Calculated properties

TlAgTeF6 (P3, trigonal) was studied in r2SCAN meta-GGA, where its mean atoms-in-molecules (AIM) charge on Tl equals 0.92 e, its mean atoms-in-molecules (AIM) charge on Ag equals 0.78 e, its mean atoms-in-molecules (AIM) charge on Te equals 2.76 e and its mean atoms-in-molecules (AIM) charge on F equals -0.74 e.

Cu3MnO6 (P2_1/c, monoclinic) was studied in r2SCAN+U, where its B/G ratio equals 2.28, its longitudinal acoustic velocity equals 6.48 km/s, its transverse sound velocity equals 3.41 km/s, its Debye velocity equals 3.81 km/s, its Debye temperature (Θ_D) equals 534 K and its lower limit of lattice thermal conductivity equals 1.6 W m-1 K-1.